Computed values

PET-OMat-S (machine-learned potential) run on rhombohedral cobalt carbodiimide (R-3m, #166) finished: ΔEf = 0.2 eV atom⁻¹
TPSS run on Cu2CdGeSe3Te (Cm) (remark: doubtful: it includes the strain energy of another functional's geometry) finished: ΔEf = -0.2 eV atom⁻¹
DFT-HSE06 run on trigonal TiTaMoRu3 (P3m1, #156) finished: ΔEf = -0.3 eV atom⁻¹
DFT-PBEsol run on NaAg3Li2Sb2 (P3m1) finished: ΔEf = -0.2 eV atom⁻¹
r2SCAN+rVV10 run on monoclinic Li2LaScTe4 (P2/m, #10) (remark: doubtful: it includes the strain energy of another functional's geometry) finished: ΔEf = -1.5 eV atom⁻¹
DFT-r2SCAN run on orthorhombic Rb2Mg3GeP4 (C222, #21) finished: ΔEf = -0.7 eV atom⁻¹
DFT-r2SCAN run on CoNiCuAl3 (Amm2) finished: ΔEf = -0.3 eV atom⁻¹
DFT-r2SCAN run on monoclinic RbSnInBr4Cl2 (C2, #5) finished: ΔEf = -1.4 eV atom⁻¹
PET-MAD-S 1.6+D3(BJ) (machine-learned potential) run on rhombohedral Ba2AgSb (R3m, #160) finished: ΔEf = -0.7 eV atom⁻¹
AM05 run on Sr2AlNbO6 (I4/m) (remark: doubtful: it includes the strain energy of another functional's geometry) finished: ΔEf = -3.0 eV atom⁻¹
BLYP run on monoclinic Mg3ZrTi2N6 (C2/m, #12) finished: ΔEf = -1.4 eV atom⁻¹
SOGGA run on triclinic Ba4Ra2As3I3 (P-1, #2) finished: ΔEf = -1.5 eV atom⁻¹
LAK run on orthorhombic Hf2ZrTi3Nb3Ga3 (Cmm2, #35) (remark: doubtful: it includes the strain energy of another functional's geometry) finished: ΔEf = -0.2 eV atom⁻¹
DFT (LDA) run on ScGe (Pnma) (remark: doubtful: it includes the strain energy of another functional's geometry) finished: ΔEf = -0.9 eV atom⁻¹
r2SCAN+rVV10 run on LiAgAl2Te2Se2 (C2) finished: ΔEf = -0.8 eV atom⁻¹
PET-OMat-S (machine-learned potential) run on InCuSn (F-43m) finished: ΔEf = 0.0 eV atom⁻¹